When rhombohedral CoFe (R-3m) (under uniaxial strain of -0.75% in the [0001] direction) is calculated with DFT (PBEsol) (remark: doubtful), the DOS within ~0.2 eV of E_F is 1.272 states/eV per atom and the near-E_F spin polarization is -35.10 %.

When tetragonal sodium iron arsenide (NaFeAs) (P4/nmm) (-1.2% biaxial strain parallel to (001)) is calculated with optB88-vdW, the DOS within ~0.2 eV of E_F is 0.562 states/eV per atom, the strain energy is 1.484 meV atom⁻¹ and the average of the two in-plane principal stresses (tension taken as positive) is -1.601 GPa.